Calculated properties

Calculations on rhombohedral As3Ga7P3Sb [R3m] (+2.4% strain along the [0001] axis, no transverse cell relaxation) with PBEsol yield a lowest optical phonon at the zone centre (negative if imaginary) of 33.53 cm⁻¹.

With PBEsol, we obtain for tetragonal AgPd3Ti2 [P4mm] a lowest optical phonon at the zone centre (negative if imaginary) of 89.02 cm⁻¹.

With MACE-MPA-0 (machine-learned potential), we obtain for rhombohedral As8B2Ga5In [R3m] a lowest optical phonon at the zone centre (negative if imaginary) of 27.69 cm⁻¹.

Calculations on rhombohedral Cl6CsNb [R-3] (at 8 GPa) with LDA yield a lowest optical phonon at the zone centre (negative if imaginary) of 89.02 cm⁻¹.

Calculations on rhombohedral HgSe2Zn [R3m] with Stillinger-Weber (force field) yield a lowest optical phonon at the zone centre (negative if imaginary) of 34.90 cm⁻¹.

Calculations on trigonal ClFeKO6 [P312] with HSE06 yield a lowest optical phonon at the zone centre (negative if imaginary) of 101.2 cm⁻¹.

With r2SCAN, we obtain for akimotoite (MgSiO3) [R-3] (+6.75% shear strain between [11-20] and [0001]) a lowest optical phonon at the zone centre (negative if imaginary) of 270.7 cm⁻¹.

With MACE-MPA-0+D3(BJ) (machine-learned potential), we obtain for monoclinic InSbSeTe2 [C2/m] (uniaxially strained by +2% along [010]) a lowest optical phonon at the zone centre (negative if imaginary) of 36.27 cm⁻¹.

With r2SCAN, we obtain for rhombohedral perovskite CuLaO3 a lowest optical phonon at the zone centre (negative if imaginary) of 55.21 cm⁻¹.

With r2SCAN, we obtain for monoclinic AlO4V [C2/m] a lowest optical phonon at the zone centre (negative if imaginary) of 101.3 cm⁻¹, a mean electronic relative permittivity of 3.853 and a long-wavelength refractive index (mean over directions) of 1.963.

With MACE-MPA-0 (machine-learned potential), we obtain for trigonal CaCo2O6 [P-31m] (cell parameters taken from CaIr2O6) a lowest optical phonon at the zone centre (negative if imaginary) of -188.8 cm⁻¹.

Calculations on orthorhombic Mo4TaW [Cmmm] (-2% equibiaxial strain in (010)) with PET-OMat-S (machine-learned potential) yield a lowest optical phonon at the zone centre (negative if imaginary) of 137.9 cm⁻¹.

With r2SCAN, we obtain for orthorhombic Ca3CdO4 [Pmmm] (-1.5% equibiaxial strain in (001)) a lowest optical phonon at the zone centre (negative if imaginary) of 110.8 cm⁻¹, a mean electronic relative permittivity of 3.926 and a long-wavelength refractive index (mean over directions) of 1.982.

Calculations on trigonal Ni3Si3Ti2Zr [P3m1] (cell parameters taken from ZrTi2Pt3Si3) with HSE06 yield a lowest optical phonon at the zone centre (negative if imaginary) of 98.53 cm⁻¹.

Calculations on Cu3TaS3Te [R3m] with PET-MAD-S 1.6 (machine-learned potential) yield a lowest optical phonon at the zone centre (negative if imaginary) of 72.85 cm⁻¹.

With HSE03, we obtain for tetragonal CdInRh2 [P4/mmm] a lowest optical phonon at the zone centre (negative if imaginary) of 129.9 cm⁻¹.